DFT results

Compound, Case, Theory, Remark, kB T² d ln k/dT for the reaction from the adsorbed state at 250 °C [eV], log10 of the forward rate constant from the adsorbed state (s⁻¹) at 250 °C, log10 of the reactive sticking probability at 250 °C
bare W(110), "reaction Mo(MeCp)(CO)2(NO) → O* + C8H7MoNO2* (Mo(MeCp)(CO)2(NO) = dicarbonyl(methylcyclopentadienyl)(nitrosyl)molybdenum) at a full inhibitor layer of butanethiol (bound by BuSH → C4H9S* + ½ H2; 6.1 per nm²), 1.48 nm² cell, gas at 10 Pa", transition-state theory on optB88-vdW//r2SCAN+rVV10, "not checked against measurements; a structure isn't fully relaxed; from a constrained structure, not a true saddle; the inhibitors move aside, over an unknown barrier; with estimated vibrations", 5.00, -39.3, -52.7